r²SCAN gives zinc on the aluminum sublattice at the Sb-core 30° Shockley partial dislocation in aluminum antimonide (AlSb) (F-43m) (Burgers vector 1/6⟨112⟩, line along ⟨110⟩, glide plane (111), core structure: glide set, with its core atoms paired along the line, one defect per 17.5 Å of line) a d$_{min}$(Zn–X) in bulk, X = any neighboring atom, charge state -1 of 2.64 Å and a q_Löwdin(Zn), bulk, defect charge -1 of 1.17 e. r²SCAN gives interstitial Zn at the Ga core of the 30° Shockley partial in GaP (F-43m) (Burgers vector 1/6⟨112⟩, line along ⟨110⟩, glide plane (111), core structure: glide set, with its core atoms paired along the line, one defect per 15.4 Å of line) a d$_{min}$(Zn–X) in bulk, X = any neighboring atom, charge state +2 of 2.40 Å and a q_Löwdin(Zn), bulk, defect charge +2 of 1.44 e.